Computed values

Within r2SCAN+rVV10, orthorhombic ordered Rb0.5Li0.5LaSe2 (Cmcm, no. 63) is found to have an RMS atomic displacement (La, a axis, 298 K) of 0.086 Å, a square root of the b-axis mean-square displacement of La at 298 K of 0.099 Å, a root-mean-square displacement of lanthanum along the c axis at 298 K of 0.098 Å, an RMS atomic displacement (Se, a axis, 298 K) of 0.098 Å, a square root of the b-axis mean-square displacement of Se at 298 K of 0.113 Å and a root-mean-square displacement of selenium along the c axis at 298 K of 0.121 Å.
Within r²SCAN, Na6MnS4 (P63mc) is found to have a root-mean-square displacement of sodium along the c axis at 298 K of 0.155 Å, an rms vibrational amplitude of sodium in a direction perpendicular to c at 298 K of 0.149 Å, a root-mean-square displacement of manganese along the c axis at 298 K of 0.114 Å, an rms vibrational amplitude of manganese in a direction perpendicular to c at 298 K of 0.109 Å, a root-mean-square displacement of sulfur along the c axis at 298 K of 0.125 Å and an rms vibrational amplitude of sulfur in a direction perpendicular to c at 298 K of 0.122 Å.
Within r²SCAN, orthorhombic LiLa2HO3 (Immm, no. 71) is found to have an RMS atomic displacement (Li, a axis, 298 K) of 0.086 Å, a square root of the b-axis mean-square displacement of Li at 298 K of 0.078 Å, a root-mean-square displacement of lithium along the c axis at 298 K of 0.200 Å, an RMS atomic displacement (La, a axis, 298 K) of 0.069 Å, a square root of the b-axis mean-square displacement of La at 298 K of 0.075 Å and a root-mean-square displacement of lanthanum along the c axis at 298 K of 0.062 Å.
Within r2SCAN+U, double perovskite Sr2FeSbO6 (P21/c, no. 14) is found to have an RMS atomic displacement (Sb, a axis, 298 K) of 0.051 Å, a square root of the b-axis mean-square displacement of Sb at 298 K of 0.051 Å, a root-mean-square displacement of antimony along the c axis at 298 K of 0.051 Å, an RMS atomic displacement (O, a axis, 298 K) of 0.088 Å, a square root of the b-axis mean-square displacement of O at 298 K of 0.094 Å and a root-mean-square displacement of oxygen along the c axis at 298 K of 0.089 Å.
tetragonal ordered Mg0.875Cd0.0625Zn0.0625O (P4/mmm, no. 123) was studied in r²SCAN, where its root-mean-square displacement of oxygen along the c axis at 298 K equals 0.066 Å and its rms vibrational amplitude of oxygen in a direction perpendicular to c at 298 K equals 0.066 Å.
Within r²SCAN, YSc2N3 (Immm) is found to have an RMS atomic displacement (Y, a axis, 298 K) of 0.053 Å, a square root of the b-axis mean-square displacement of Y at 298 K of 0.053 Å, a root-mean-square displacement of yttrium along the c axis at 298 K of 0.057 Å, an RMS atomic displacement (Sc, a axis, 298 K) of 0.063 Å, a square root of the b-axis mean-square displacement of Sc at 298 K of 0.065 Å and a root-mean-square displacement of scandium along the c axis at 298 K of 0.060 Å.
trigonal Ag3Mg2SbO6 (P3112, no. 151) was studied in r²SCAN, where its root-mean-square displacement of oxygen along the c axis at 298 K equals 0.073 Å and its rms vibrational amplitude of oxygen in a direction perpendicular to c at 298 K equals 0.079 Å.
wurtzite BeSe was studied in r²SCAN, where its root-mean-square displacement of beryllium along the c axis at 298 K equals 0.090 Å, its rms vibrational amplitude of beryllium in a direction perpendicular to c at 298 K equals 0.090 Å, its root-mean-square displacement of selenium along the c axis at 298 K equals 0.072 Å and its rms vibrational amplitude of selenium in a direction perpendicular to c at 298 K equals 0.075 Å.